diamond cubic Si (No. 227), substitutional B impurity, charge -1, Td symmetry, local vibrational mode: the only one, 3-fold degenerate
functional: DFT (r2SCAN)
¹¹B→¹⁰B isotope shift of the harmonic frequency for the defect's B atom: 23.9 cm⁻¹

InOCl → InCl + O (gas phase)
functional: B2GP-PLYP-D3(BJ)//ωB97X-D3(BJ)
remark: not checked against measurements
bond dissociation energy at 0 K: 2.18 eV

clean Ru(0001), C atom (bonded to 2 O and C) of intact adsorbed acetic acid, θ = 0.99 nm⁻²
functional: r²SCAN on r²SCAN+rVV10 geometries
ground-state Bader charge of C: 1.58 e
q_Bader(C) with the core hole (hole charge included): 0.33 e
adsorbate Bader electron gain in the core-hole state (overstates charge transfer): 0.92

chlorinated monoclinic HfO2(-111), with 2.3 terminal Cl and 6.9 bridging Cl per nm², etch step *HfCl3 + HF(g) → *HfCl3-F + H (on 1 O) (HF splitting its H-F bond), simulation cell with a 1.31 nm² cross-section parallel to the surface
functional: r²SCAN+rVV10
remark: includes the strain of a crowded layer
r(Hf-F) at the TS, bond formed: 2.18 Å
fluorine-hydrogen distance in the transition-state geometry, for the bond that breaks: 1.25 Å
lower bound on the imaginary frequency of the transition state: 668 cm⁻¹

Y3NiAl3Ge2 (No. 189), r²SCAN geometry
functional: LAK + Boltzmann transport with a constant mean free path
remark: the same calculation in r2SCAN missed its lab check; a component's sign depends on the scattering that is assumed
low-field Hall coefficient R0 for H ∥ a at T = 295 K: 0.466 ×10⁻¹⁰ m³/C
295 K low-field ordinary Hall coefficient (B along c, electrons negative, holes positive): -0.692 ×10⁻¹⁰ m³/C
ordinary Hall coefficient R0 in the weak-field limit at 295 K, averaged over directions (negative for electron-like carriers): 0.080 ×10⁻¹⁰ m³/C

substrate-free brookite-type TiO2 film ((001) orientation, 6 cation layers), indexing cell 9.2 Å × 5.4 Å × 5.1 Å, HF uptake of 2 per 50 Å² per side
functional: r²SCAN+rVV10
remark: not checked against measurements; sensitive to the arrangement of H; the k-mesh can miss a band edge
EA (bulk band edge, mean of both faces): 5.28 eV

reaction AlH2* + CuI* → AlH2I* + Cu* on Cu(111)
functional: r²SCAN+rVV10//rev-vdW-DF2
remark: the same calculation in rev-vdW-DF2 missed its lab check; close to its periodic image, so may depend on the cell's size; a lower minimum lies just before the saddle; the top lies below the separated reactants or products
transition-state energy relative to the separately adsorbed reactants: -0.06 eV

aqueous cleavage of the Si-Si bond of SiH2(OH)-SiH2CH3 (a cluster model of carbon-doped silicon) by F⁻, extra explicit waters: 3, etchant: 1 M, mechanism: associative
functional: PBE0-D3(BJ)/SMD//B3LYP-D4
remark: this method missed its lab check
ΔG‡(25 °C, largest rise from reactants or any earlier minimum): 86.4 kJ mol⁻¹
log10 of the reaction rate per bond in 1/s from the Eyring equation at 25 °C with 1 M etchant: -2.4